Calculated properties

tetragonal SrRhSi3 (I4mm, #107) by DFT-r2SCAN => ρ0λ along c 15.83 10⁻¹⁶ Ω m²